When Ga3Zr5 (I4/mcm, No. 140) is calculated with DFT-r2SCAN, the E_f is -0.58 eV/atom.
When substitutional Te on the Br site in IrLiCs2Br6 (P-3m1, No. 164) (on 1 of 18 sublattice sites) is calculated with PET-OMat-S (machine-learned potential), the substitution energy E_sub is 1.98 eV.
We ran HSE12s+SOC on the (001) facet of CuTaGe (Pnma, No. 62) (3.7 Å thick layer) and found that its workfunction is 4.14 eV.
When GaVO2 (R-3m, No. 166) is calculated with r2SCAN+rVV10, the average volume per atom is 10.7 Å^3/atom.